Computed values

an extra Ge atom in amorphous ZrO2, charge +3, mean over cells' lowest sites by DFT (r2SCAN) (remark: this method missed its lab check; a learned potential made the glass; charge or spin leaves the guest in some cells) → NN distance around Ge 1.79 Å